| compound | symmetry | functional | Reuss bulk modulus at 300 K by r2SCAN [GPa] |
|---|---|---|---|
| Sc$_{3}$AsTe$_{2}$ | C2/m, monoclinic | r2SCAN, Reuss's bound at 300 K | 68.3 |
| CoNi | R$\bar{3}$m, rhombohedral | r2SCAN, Reuss's bound at 300 K | 209.5 |